Crystal	Space group	System	Method	Result
GaBAs2	P-4m2	+2.4% biaxial strain in the (001) plane	MS2	energy difference ΔE with respect to the unstrained lattice 11.46 meV per atom; half-trace of the in-plane stress tensor (compression negative) 4.165 GPa
ZnGeN2	R-3m	-0.5% biaxial strain in the (0001) plane	PBE+U	energy difference ΔE with respect to the unstrained lattice 0.839 meV per atom; half-trace of the in-plane stress tensor (compression negative) -2.644 GPa
MgZnO2	P3m1	+4.5% uniaxial strain along [0001]	PET-OMAD-S (machine-learned potential)	energy difference ΔE with respect to the unstrained lattice 9.463 meV per atom; uniaxial stress (tension positive) 5.897 GPa
delafossite CuAlO2	R-3m	-3% biaxial strain in the (0001) plane	DFT-PBEsol	energy difference ΔE with respect to the unstrained lattice 21.70 meV per atom; half-trace of the in-plane stress tensor (compression negative) -12.02 GPa